Simulation summary

With r2SCAN, we obtain for PdIn3 in Pnma, No. 62 a nearest neighbours (Pd–In) of 2.78 Å. Calculations on LiNbO3 in P2_1/c, No. 14 with r2SCAN yield an electrons per atom (filled shells, Nb 4d) of 2.5, a band centre from the valence band top (filled shells, Nb 4d) of -3.35 eV, an electrons per atom (filled shells, O 2p) of 4.9 and a band centre from the valence band top (filled shells, O 2p) of -1.94 eV. Calculations on NiInTe2 in I-42d, No. 122 with r2SCAN+rVV10 yield a resistivity times mean free path along worst axis of 32.1 ×10⁻¹⁶ Ω m² and a spin polarisation of current of 0.0 %. Calculations on Rb3Na(TeO3)2 in P-3m1, No. 164 with r2SCAN yield a distance to the next valence band of 0.00 eV. Calculations on Ba2MgZn4In3 in P-4m2 with r2SCAN yield a unscreened plasma energy of free electrons of 4.50 eV, a least unscreened plasma energy over polarisations of 4.17 eV, a lowest plasmon of 10.45 eV, a plasmonic quality −ε1/ε2 at 633 nm of 0.10, a sunlight absorbed by an opaque piece of 39 % and a daylight through a 10 nm film of 25 %. Calculations on Y4RhCu2Zn in R-3m, No. 166 with r2SCAN yield a unscreened plasma energy of free electrons of 4.48 eV, a least unscreened plasma energy over polarisations of 4.24 eV, a lowest plasmon of 12.17 eV, a plasmonic quality −ε1/ε2 at 633 nm of 0.15, a sunlight absorbed by an opaque piece of 42 % and a daylight through a 10 nm film of 42 %. Calculations on Ca3PbCl8 in R-3m, No. 166 with r2SCAN+rVV10 yield a formation energy of -2.43 eV per atom. With r2SCAN, we obtain for TaNb6Mo2 in C2/m, No. 12 a formation energy of -0.07 eV per atom. Calculations on Co3Mn5O16 in Cm, No. 8 with r2SCAN+U yield an electrons per atom (filled shells, Co 3d) of 6.9, a band centre from the valence band top (filled shells, Co 3d) of -3.44 eV, an electrons per atom (filled shells, Mn 3d) of 4.8, a band centre from the valence band top (filled shells, Mn 3d) of -3.92 eV, an electrons per atom (filled shells, O 2p) of 4.8 and a band centre from the valence band top (filled shells, O 2p) of -3.05 eV. With r2SCAN, we obtain for NdVO4 in I41/amd a field gradient Vzz (V) of -4.18 ×10²¹ V/m², a field gradient's asymmetry (V) of 0.00, a quadrupole coupling size (V) of 5.26 MHz, a highest NQR line (V) of 1.13 MHz, a field gradient Vzz (O) of 1.96 ×10²¹ V/m² and a field gradient's asymmetry (O) of 0.57. With r2SCAN, we obtain for Li6AuCd5 in Immm, No. 71 a plasma frequency of 6.92 eV, a rms Fermi velocity of 10.3 ×10⁵ m/s, a resistivity times mean free path of 11.2 ×10⁻¹⁶ Ω m², a lowest plasma frequency of 6.72 eV, a highest plasma frequency of 7.14 eV and a resistivity times mean free path along best axis of 10.6 ×10⁻¹⁶ Ω m². With r2SCAN, we obtain for BaLa5In6 in P2/m, No. 10 a mean Bader charge (Ba) of 1.04 e, a mean Bader charge (La) of 1.18 e and a mean Bader charge (In) of -1.16 e. With r2SCAN, we obtain for the 121Sb Mössbauer resonance in Sr6Sb2O11 in P1, No. 1 a mean isomer shift against InSb of 7.52 mm/s. With r2SCAN, we obtain for Ra2PtH4 in I4/mmm an electron density of states mass of 2.8 m_e, an effective density of conduction states at 300 K of 1.2e+20 per cm³, a distance to the next conduction band of 0.98 eV, a hole mass of 1.3 m_e, a hole density of states mass of 7.0 m_e and an effective density of valence states at 300 K of 4.6e+20 per cm³. Calculations on Ba3Sn2O7 in I4/mmm with HSE06 yield a calculated least direct gap of 3.87 eV, a calculated band gap with spin-orbit coupling of 3.54 eV and a calculated least direct gap with spin-orbit coupling of 3.81 eV. Calculations on Cu5Zn3 in P4/mmm, No. 123 with r2SCAN yield an interband ε2 (3 eV) of 5.1 and an interband ε2 (5 eV) of 5.9. Calculations on Rb3PbNp2O9 in P-3m1 with r2SCAN yield a hole mass (in the ab plane) of 13 m_e. With r2SCAN, we obtain for CaMgAl3 in I-4m2, No. 119 a mean interband ε2 from 800 to 2500 nm of 23. Calculations on ScTi2NiIr2Al3 in Amm2, No. 38 with r2SCAN yield a mean interband ε2 from 800 to 2500 nm of 33. With r2SCAN, we obtain for Fe3Pd8 in C2/m an elastic constant (C44) of 95.9 GPa, an elastic constant (C55) of 54.7 GPa, an elastic constant (C66) of 95.5 GPa, an elastic constant (C15) of -16.0 GPa, an elastic constant (C25) of -2.8 GPa and an elastic constant (C35) of 26.3 GPa. With r2SCAN+rVV10, we obtain for CaIn2Se4 in I422, No. 97 a shear modulus of 15.5 GPa, a Young's modulus of 40.7 GPa, a Poisson ratio of 0.31, a density of 5.09 g/cm³, a hydrostatic bulk modulus of 35.0 GPa and a universal anisotropy index of 2.8. Calculations on C14H13Ag2NO5P2 in P-1, No. 2 with r2SCAN+rVV10 shifted to the HSE06 gap yield a refractive index at long wavelengths of 1.74, an electronic permittivity of 3.02, a refractive index at 589 nm of 1.77, a birefringence at long wavelengths of 0.108, a birefringence at 589 nm of 0.117 and a Abbe number of 31. With r2SCAN, we obtain for Cs3Cm(PO4)2 in P-3m1, No. 164 an electrons per atom (filled shells, Cs 5p) of 5.9, a band centre from the valence band top (filled shells, Cs 5p) of -7.21 eV, an electrons per atom (filled shells, Cm 6d) of 1.2, a band centre from the valence band top (filled shells, Cm 6d) of -4.15 eV, an electrons per atom (filled shells, Cm 5f) of 7.1 and a band centre from the valence band top (filled shells, Cm 5f) of -0.74 eV. With r2SCAN+rVV10, we obtain for C13H13NO3 in P-1, No. 2 a distance to the next valence band of 0.21 eV. Calculations on CaMn2HfO6 in R3, No. 146 with r2SCAN+U shifted to the HSE06 gap yield a refractive index at long wavelengths of 2.51, an electronic permittivity of 6.32, a refractive index at 589 nm of 3.02, a birefringence at long wavelengths of 0.063, a birefringence at 589 nm of 0.340 and an onset of direct absorption at 1 per μm of 1.89 eV. With r2SCAN+rVV10, we obtain for C13H11NNiO6 in P-1, No. 2 a net magnetic moment of 0.00 μB per atom. Calculations on Ti5MoMn6 in Immm, No. 71 with r2SCAN yield a field gradient Vzz (Mo) of -0.36 ×10²¹ V/m², a field gradient's asymmetry (Mo) of 0.66, a quadrupole coupling size (Mo) of 0.189 MHz and a highest NQR line (Mo) of 0.053 MHz. Calculations on BaAu12Al6 in R-3m, No. 166 with r2SCAN yield a resistivity times mean free path along worst axis of 19.2 ×10⁻¹⁶ Ω m². Calculations on Zr3CuN in Cmcm, No. 63 with r2SCAN yield a bulk modulus of 153 GPa. Calculations on Na3Tl3CaBr8 in R-3m, No. 166 with r2SCAN+rVV10 yield an electron mass (in the ab plane) of 0.63 m_e and an electron mass (along c) of 0.49 m_e. With r2SCAN+rVV10, we obtain for C3H18N3Na3O9S3 in R-3, No. 148 a hole mass (along c) of 16 m_e. Calculations on Mg5Au3 in I4/mcm, No. 140 with r2SCAN yield a states at Fermi level with spin-orbit coupling of 0.20 per eV per atom.